First-principles data

| Formula | Symmetry | System | Theory | Theoretical direct band gap [eV] | expt. |
|---|---|---|---|---|---|
| PbGeO2 | P4/nmm | - | HSE06 | 2.418 | - |
| As2O5 | Fdd2 | -2.4% biaxial strain in the (100) plane | LDA | 2.552 | - |
| SnSrTi2O6 | Fm-3m | - | LDA | 1.454 | - |
| Ga4PAs2Sb | Pmm2 | - | GW (G0W0@PBE) | 0.994 | - |
| 24R-silicon carbide | R3m | - | SCAN | 3.243 | SiC (3C, F-43m): smallest direct gap = 6.0 eV (298 K) |
| Ba2LaTaO6 | R-3 | +3% biaxial strain in the (0001) plane | PBE | 3.426 | - |
| In6Te3SeS2 | - | two-dimensional (2D) nanosheet | PBEsol | 1.418 | - |
| ordered MgSe0.25Te0.75 | P3m1 | - | GW (G0W0@PBE) | 3.153 | - |
| ordered Ge0.5Si0.5O2 | C2 | - | PBE | 4.066 | - |
| Pb2B2O5 | P-1 | - | HSE06@PBE | 3.992 | - |
| RbInS2 | I-42d | on the lattice of KInS2 | LDA | 2.055 | - |
| LiCu3Al4O8 | C2 | -1.5% biaxial strain in the (010) plane | PBE | 1.367 | - |